{"formula": "dissociation of gaseous Y(OH)3 into Y(OH)2 and OH", "xc": "PBE0-D3(BJ)//ωB97X-D3(BJ)", "remark": "not checked against measurements", "bond cleavage energy at 0 K [eV]": 5.10}
{"formula": "vapor-phase elimination of atomic Cl from SnCl3(NiPr2) to give SnCl2(NiPr2)", "xc": "PBE0-D3(BJ)//ωB97X-D3(BJ)", "remark": "not checked against measurements", "bond cleavage energy at 0 K [eV]": 3.22}
{"formula": "vapor-phase elimination of atomic Br from CF2ClBr to give CF2Cl", "xc": "B2GP-PLYP-D3(BJ)//ωB97X-D3(BJ)", "remark": "not checked against measurements", "bond cleavage energy at 0 K [eV]": 2.65}
{"formula": "the gas-phase dissociation AlCl3(SMe2) → AlCl3 + Me2S", "xc": "ωB97M-V//ωB97X-D3(BJ)", "remark": "not checked against measurements", "bond cleavage energy at 0 K [eV]": 1.25}
{"formula": "the gas-phase dissociation Me2NNH2 → (CH3)2NNH + H", "case": "parent molecule: 1,1-dimethylhydrazine", "xc": "PBE0-D3(BJ)//ωB97X-D3(BJ)", "remark": "not checked against measurements", "bond cleavage energy at 0 K [eV]": 3.21}
{"formula": "the gas-phase dissociation RuF2(CO) → RuF2 + CO", "xc": "PBE0-D3(BJ)//ωB97X-D3(BJ)", "remark": "not checked against measurements", "bond cleavage energy at 0 K [eV]": 1.21}
{"formula": "vapor-phase elimination of atomic Cl from MoCl4Br to give MoCl3Br", "xc": "PBE0-D3(BJ)//ωB97X-D3(BJ)", "remark": "not checked against measurements", "bond cleavage energy at 0 K [eV]": 1.86}
{"formula": "gas-phase dissociation SeH(vinyl) → Se(vinyl) + H", "xc": "CCSD(T)//ωB97X-D3(BJ)", "remark": "not checked against measurements", "bond cleavage energy at 0 K [eV]": 3.11}
{"formula": "the gas-phase dissociation RuH(PF3)4 → Ru(PF3)4 + H", "xc": "B2GP-PLYP-D3(BJ)//ωB97X-D3(BJ)", "remark": "not checked against measurements", "bond cleavage energy at 0 K [eV]": 2.59}
{"formula": "vapor-phase elimination of atomic Cl from TaCl(NH2) to give Ta(NH2)", "xc": "B2GP-PLYP-D3(BJ)//ωB97X-D3(BJ)", "remark": "not checked against measurements; a ground state's spin is unsure; spin-contaminated", "bond cleavage energy at 0 K [eV]": 5.03}
{"formula": "the gas-phase dissociation BeH2 → BeH + H", "xc": "CCSD(T)//ωB97X-D3(BJ)", "remark": "not checked against measurements", "bond cleavage energy at 0 K [eV]": 3.99}
{"formula": "gas-phase dissociation InMe2(tBu) → InMe(tBu) + CH3", "xc": "B2GP-PLYP-D3(BJ)//ωB97X-D3(BJ)", "remark": "not checked against measurements", "bond cleavage energy at 0 K [eV]": 2.56}
{"formula": "gas-phase dissociation TiCl3(SMe) → TiCl2(SMe) + Cl", "xc": "ωB97M-V//ωB97X-D3(BJ)", "remark": "not checked against measurements; unsure, as CCSD(T) disagrees", "bond cleavage energy at 0 K [eV]": 3.82}
{"formula": "vapor-phase elimination of atomic F from NbF5(PH3) to give NbF4(PH3)", "xc": "r2SCAN-D4//ωB97X-D3(BJ)", "remark": "not checked against measurements", "bond cleavage energy at 0 K [eV]": 5.53}
{"formula": "vapor-phase elimination of atomic H from ZrH2Cl to give ZrHCl", "xc": "PBE0-D3(BJ)//ωB97X-D3(BJ)", "remark": "not checked against measurements; a structure keeps a stray imaginary mode", "bond cleavage energy at 0 K [eV]": 2.97}
{"formula": "vapor-phase elimination of atomic Br from SiFBrI2 to give SiFI2", "xc": "B2GP-PLYP-D3(BJ)//ωB97X-D3(BJ)", "remark": "not checked against measurements", "bond cleavage energy at 0 K [eV]": 3.74}
{"formula": "vapor-phase elimination of atomic Cl from PbCl4 to give PbCl3", "xc": "B2GP-PLYP-D3(BJ)//ωB97X-D3(BJ)", "remark": "not checked against measurements", "bond cleavage energy at 0 K [eV]": 2.45}
{"formula": "the gas-phase dissociation GaMe2(NEt2) → GaMe(NEt2) + CH3", "xc": "B2GP-PLYP-D3(BJ)//ωB97X-D3(BJ)", "remark": "not checked against measurements", "bond cleavage energy at 0 K [eV]": 3.23}
{"formula": "gas-phase dissociation AlMe2(NEt2) → AlMe2 + NEt2", "xc": "B2GP-PLYP-D3(BJ)//ωB97X-D3(BJ)", "remark": "not checked against measurements", "bond cleavage energy at 0 K [eV]": 4.04}
{"formula": "the gas-phase dissociation InMe(NH3) → In(NH3) + CH3", "xc": "r2SCAN-D4//ωB97X-D3(BJ)", "remark": "not checked against measurements", "bond cleavage energy at 0 K [eV]": 2.06}
{"formula": "the gas-phase dissociation Ru(O)H → RuH + O", "xc": "r2SCAN-D4//ωB97X-D3(BJ)", "remark": "not checked against measurements", "bond cleavage energy at 0 K [eV]": 5.35}
{"formula": "gas-phase dissociation APTES → CH3CH2OSi(O)(OCH2CH3)CH2CH2CH2NH2 + C2H5", "case": "parent molecule: (3-aminopropyl)triethoxysilane", "xc": "r2SCAN-D4//ωB97X-D3(BJ)", "remark": "not checked against measurements", "bond cleavage energy at 0 K [eV]": 3.39}
{"formula": "dissociation of gaseous Mo(C4H6)(CO) into Mo(C4H6) and CO", "case": "ligand: butadiene", "xc": "PBE0-D3(BJ)//ωB97X-D3(BJ)", "remark": "not checked against measurements; a ground state's spin is unsure", "bond cleavage energy at 0 K [eV]": 2.24}
{"formula": "CF3CF=CHF → CF3CFCF + H (gas phase)", "case": "parent molecule: (Z)-1,2,3,3,3-pentafluoropropene", "xc": "ωB97M-V//ωB97X-D3(BJ)", "remark": "not checked against measurements", "bond cleavage energy at 0 K [eV]": 4.98}